Calculated properties

1. Sc2Se (P-3m1), neutral Se vacancy, Se-rich limit, 27-atom supercell: PET-OMat-S (machine-learned potential) defect formation energy 3.81 eV
2. Pb7Se5Te2 (C2/m), neutral Se vacancy (site 3 of 3), supercell size: 42 atoms, reference: pure elements: MACE-MPA-0 (machine-learned potential) defect formation energy 1.74 eV
3. TaPd6Bi (P4/mmm), neutral Pd-on-Bi antisite, 32-atom cell, from the pure elements: PET-MAD-S 1.6 (machine-learned potential) defect formation energy 0.02 eV
4. TiTa3Mo4 (P4/mmm), neutral Ta vacancy (site 2 of 3), 32-atom cell, from the pure elements: r2SCAN defect formation energy 4.45 eV
5. NiFr2Cl6 (Fm-3m), neutral Cl vacancy, supercell size: 36 atoms, reference: pure elements: HSE06 (remark: doubtful: it includes the strain energy of another functional's geometry) defect formation energy -0.35 eV
6. RuSrTeO6 (P312), neutral Te interstitial, supercell size: 27 atoms, reference: pure elements: r2SCAN defect formation energy 4.10 eV
7. BiPd6Ti (P4/mmm), neutral Pd vacancy (next to 2 Bi, 8 Pd and 2 Ti), supercell size: 32 atoms, reference: pure elements: r2SCAN defect formation energy 1.43 eV
8. MgLaSn (P63/mmc), neutral Mg vacancy, 36-atom cell, from the pure elements: HSE06 (remark: doubtful: it includes the strain energy of another functional's geometry) defect formation energy 0.50 eV
9. Hg3Cd3S5Te (P3m1), neutral Hg vacancy (site 3 of 3), supercell size: 36 atoms, reference: pure elements: SevenNet-0 (machine-learned potential) defect formation energy 1.71 eV
10. hcp Cd (P63/mmc), neutral Cd vacancy, 36-atom cell, from the pure elements: r2SCAN defect formation energy 0.34 eV [observed: Cd (P63/mmc): vacancy formation energy 0.41 eV (recommended monovacancy formation enthalpy)]
11. Zn7S6Se (Cm), neutral S interstitial, supercell size: 28 atoms, reference: pure elements: optB88-vdW (remark: doubtful: it includes the strain energy of another functional's geometry) defect formation energy 2.35 eV
12. ordered In0.6Al0.4N (I-4m2), neutral N vacancy (site 2 of 3), supercell size: 50 atoms, reference: pure elements: r2SCAN defect formation energy 3.10 eV